Computed values

At the LAK on r²SCAN geometries level, an In atom (bonded to 6 O; 3.43 Å from the defect) at interstitial H (charge -1; as H on metal; nearest metals Ga at 1.8 Å, In at 2.0 Å, Zn at 2.3 Å, Ga at 2.9 Å and In at 3.2 Å) in InGaZnO<sub>4</sub> in the amorphous state (remark: such values missed their lab check, which had only other elements; a learned potential made the glass; usually not the lowest form at this charge; includes a lasting rearrangement of the glass) shows a quadrupole coupling C_Q of ¹¹⁵In of 118 MHz.
At the r²SCAN+rVV10//rev-vdW-DF2 level, Ni(tmeda)Cl adsorbed on Ni/Si-terminated NiSi(111) (tmeda: tetramethylethylenediamine) (remark: the same calculation in rev-vdW-DF2 missed its lab check) shows a formation energy (against Ni(s), CH4(g), NH3(g), HCl(g) and H2(g)) of 2.61 eV.
According to HSE06, Pt on Si's site in β-Si3N4 (space group P63/m) (net spin 0 μB at charge -2 and 1 μB at charge -3) (remark: the spin is unsure; such values missed their lab check) has an emission width at 0 K (electron capture at charge -2) of 0.43 eV and an emission width at 0 K (hole capture at charge -3) of 0.44 eV.
According to LDA, wurtzite Zn<sub>0.67</sub>Mg<sub>0.33</sub>O doped with Al (12.5% of cation sites), charge-compensated by cation vacancies (6.25% of cation sites) (σ = 0, single SQS configuration, Zn<sub>23</sub>Mg<sub>16</sub>Al<sub>6</sub>O<sub>48</sub>) (remark: not checked against measurements) has an electromechanical coupling kt² of 18.0 %.
At the rev-vdW-DF2 level, a single Sb dopant replacing a host atom 1.9 Å under the Pd(100) surface (remark: this method missed its lab check on pure metals) shows a substitution energy (Sb taken from gaseous SbH3 minus 3/2 H2, Pd returned to solid Pd) of -3.54 eV and a segregation energy (from the like site 3.9 Å deep, negative if this site is favored) of -0.07 eV.
According to ωB97M-V/SMD//B3LYP-D4, Si–C bond cleavage by HF in the low-k organosilicate cluster model Si(CH<sub>3</sub>)<sub>3</sub>-CH<sub>3</sub> in aqueous solution (direct reaction in 1 M etchant without forming an adduct, 3 extra explicit solvent waters) (remark: this method missed its lab check; the change with temperature is unreliable) has a Gibbs energy barrier at 80 °C (largest rise from the reactants or any minimum reached first) of 169.7 kJ/mol and a log10 of the Eyring rate per bond in s⁻¹ (80 °C, 1 mol/L of etchant) of -12.2.
At the rev-vdW-DF2 level, Ir_3/1T-PtSe<sub>2</sub> (monolayer) (lowest-energy structure found, unreacted with the surface) (remark: the same calculation in r2SCAN+rVV10 missed its lab check; rests on an intact structure that is metastable against reacting with the surface) shows a binding energy per atom against isolated adatoms (positive if bound) of 1.20 eV, an energy per atom relative to the bulk metal of 3.19 eV and a binding energy per atom against free atoms (positive if bound) of 4.52 eV.
According to RPBE, the Rh vacancy on Si-terminated B20 RhSi(110) (lowest-energy termination, no surface reconstruction) (remark: the same calculation in r2SCAN missed its lab check on pure metals' adatoms; a lower path may exist) has a migration barrier (along [001]) of 2.01 eV, an activation energy of diffusion, formation plus migration (along [001], stoichiometric crystal at 300 °C) of 2.66 eV, a migration barrier (across [001]) of 1.95 eV and an activation energy of diffusion, formation plus migration (across [001], stoichiometric crystal at 300 °C) of 2.60 eV.